Simulation summary

Calculations on W$_3$Ge$_2$Si$_4$ [Fmm2, no. 42] with PBEsol yield a density of states within about 0.4 eV of the Fermi level of 0.173 states/eV per atom. Calculations on the point defect V$_{Ta}$[0] (site 1 of 4) in Ta$_3$CN$_2$ [Pmm2, no. 25] (24-atom supercell) with r2SCAN yield a density of states within about 0.4 eV of the Fermi level of 0.308 states/eV per atom. With PBE+rVV10L+U, we obtain for a two-dimensional (2D) nanosheet of VCrO$_2$Br$_2$ (remark: doubtful: the run may have ended in a false, metastable or unconverged electronic or spin state) a density of states within about 0.4 eV of the Fermi level of 0.352 states/eV per atom and a spin polarisation near the Fermi level of 100 %. With revPBE, we obtain for MoNiSi [F$\bar{4}$3m, no. 216] a density of states within about 0.4 eV of the Fermi level of 1.034 states/eV per atom, a spin polarisation near the Fermi level of 17.25 % and a largest spin moment on one atom of 0.970 μB. Calculations on the point defect P$_{As}$ in Hf$_3$As$_2$S$_3$ [P$\bar{6}$2m, no. 189] (1 of 6 replaced) with PBE yield a density of states within about 0.4 eV of the Fermi level of 0.176 states/eV per atom. With LAK, we obtain for N substituting for O (6-fold site) in BaCuO2 [Cmcm] (25% N) a density of states within about 0.4 eV of the Fermi level of 0.451 states/eV per atom. Calculations on Mo2AlN3 [R32] with PBE yield a density of states within about 0.4 eV of the Fermi level of 0.228 states/eV per atom. Calculations on CSi$_3$ [P$\bar{4}$m2, no. 115] with GFN1-xTB (tight binding) yield a density of states within about 0.4 eV of the Fermi level of 0.104 states/eV per atom. With LDA, we obtain for the point defect V$_{Zr}$[0] (next to 3 C) in ordered Hf$_{1.5}$Zr$_{1.5}$CN [P1, no. 1] (30-atom supercell) a density of states within about 0.4 eV of the Fermi level of 0.463 states/eV per atom. With PBEsol, we obtain for NiAl [R-3m] a density of states within about 0.4 eV of the Fermi level of 0.423 states/eV per atom, a Drude plasma energy (mean over directions) of 7.290 eV, a Drude plasma energy (in the basal plane) of 7.305 eV, a Drude plasma energy (along c) of 7.261 eV, a resistivity times mean free path, ρλ (mean over directions) of 7.221 10⁻¹⁶ Ω m² and a resistivity times mean free path, ρλ (in the basal plane) of 7.196 10⁻¹⁶ Ω m². With r2SCAN, we obtain for Ti$_4$C$_3$N [R$\bar{3}$m, no. 166] a density of states within about 0.4 eV of the Fermi level of 0.199 states/eV per atom. With WC, we obtain for Fe$_7$Co [Im$\bar{3}$m, no. 229] a density of states within about 0.4 eV of the Fermi level of 0.843 states/eV per atom, a spin polarisation near the Fermi level of 11.12 % and a largest spin moment on one atom of 2.389 μB. With rev-vdW-DF2, we obtain for the point defect V$_{Si}$[0] (site 9 of 9) in ordered Ge$_{0.5}$Si$_{4.5}$C [P1, no. 1] (24-atom supercell) a density of states within about 0.4 eV of the Fermi level of 0.220 states/eV per atom. With PBE, we obtain for the point defect C$_{N}$ (next to 4 Hf and 2 Ti) in Hf$_2$Ti$_2$VN$_5$ [I4mm, no. 107] (C doping level: 10%) a density of states within about 0.4 eV of the Fermi level of 0.502 states/eV per atom. With PW91, we obtain for K$_2$CuTiS$_4$ [P$\bar{6}$m2, no. 187] (remark: doubtful: the run may have ended in a false, metastable or unconverged electronic or spin state) a density of states within about 0.4 eV of the Fermi level of 0.538 states/eV per atom and a largest spin moment on one atom of 0.000 μB. Calculations on a neutral N vacancy (next to 2 Hf, 1 Nb and 3 Ti) in HfTi2NbN4 [P-1] (32-atom cell) with PBEsol (remark: doubtful: the cells may differ in a second way, such as a distortion that only some of them made, so their differences needn't come from the stated change) yield a density of states within about 0.4 eV of the Fermi level of 0.401 states/eV per atom. With r²SCAN+rVV10, we obtain for the point defect Cl$_{C}$ (next to 6 Zr) in ordered Zr$_{0.75}$Ti$_{0.25}$C [Pm$\bar{3}$m, no. 221] (1 of 16 replaced) a density of states within about 0.4 eV of the Fermi level of 0.208 states/eV per atom. Calculations on C16 Zr$_2$Ni [I4/mcm, no. 140] with r2SCAN yield a density of states within about 0.4 eV of the Fermi level of 1.073 states/eV per atom. Calculations on C15 SrIr$_2$ with r2SCAN yield a density of states within about 0.4 eV of the Fermi level of 0.898 states/eV per atom. Calculations on NbLi [Pm$\bar{3}$m, no. 221] with r2SCAN yield a density of states within about 0.4 eV of the Fermi level of 0.586 states/eV per atom. Calculations on TiCoSi [P31m, no. 157] with WC yield a density of states within about 0.4 eV of the Fermi level of 0.735 states/eV per atom. Calculations on the point defect Co$_{Fe}$[0] in FeCo$_3$ [P4/mmm, no. 123] (32-atom supercell) with PBEsol yield a density of states within about 0.4 eV of the Fermi level of 1.151 states/eV per atom, a spin polarisation near the Fermi level of -44.24 %, a net spin moment of the cell of 57.33 μB and a largest spin moment on one atom of 2.482 μB. Calculations on RhCoNiAl$_3$ [Immm, no. 71] with PBEsol yield a density of states within about 0.4 eV of the Fermi level of 0.520 states/eV per atom, a spin polarisation near the Fermi level of 3.09 % and a largest spin moment on one atom of 0.402 μB. With PBE, we obtain for the point defect Zr$_{Hf}$[0] in Hf$_2$ZrC$_3$ [P$\bar{3}$m1, no. 164] (24-atom supercell) a density of states within about 0.4 eV of the Fermi level of 0.144 states/eV per atom. With PBEsol, we obtain for the point defect B$_{N}$ (site 1 of 2) in Hf$_4$CN$_3$ [R$\bar{3}$m, no. 166] (B doping level: 16.7%) a density of states within about 0.4 eV of the Fermi level of 0.282 states/eV per atom. Calculations on the point defect Pd$_{Ni}$ in CoNiCu$_4$ [R$\bar{3}$m, no. 166] (1 of 4 replaced) with PBEsol yield a density of states within about 0.4 eV of the Fermi level of 1.021 states/eV per atom, a spin polarisation near the Fermi level of -48.61 %, a net spin moment of the cell of 6.269 μB and a largest spin moment on one atom of 1.477 μB. Calculations on ZrHf$_5$C$_3$N$_3$ [Cm, no. 8] with PBEsol yield a density of states within about 0.4 eV of the Fermi level of 0.237 states/eV per atom and an energy of mixing from ZrHf5N6 and ZrHf5C6 in the C2/m structure of -56.49 meV/atom. With PBEsol, we obtain for a neutral Al vacancy in fluorite-type PtAl2 [Fm-3m] (48-atom cell) a density of states within about 0.4 eV of the Fermi level of 0.388 states/eV per atom. Calculations on the point defect Nb$_{V}$ in VWN$_2$ [Imm2, no. 44] (1 of 8 replaced) with r²SCAN+rVV10 yield a density of states within about 0.4 eV of the Fermi level of 0.481 states/eV per atom. With r2SCAN, we obtain for I substituting for Te (next to 1 Hf and 2 Zr) in a sheet of HfZrNbTe6 (1 in 18) (remark: doubtful) a density of states within about 0.4 eV of the Fermi level of 0.468 states/eV per atom. Calculations on ordered W$_{0.5}$Mo$_{0.5}$Al$_5$ [P312, no. 149] with PBE yield a density of states within about 0.4 eV of the Fermi level of 0.195 states/eV per atom. Calculations on the point defect Ag$_{Ti}$ (site 2 of 3) in ordered Zr$_{0.25}$Ti$_{0.75}$Si [Pm, no. 6] (1 of 12 replaced) with PBE yield a density of states within about 0.4 eV of the Fermi level of 0.467 states/eV per atom.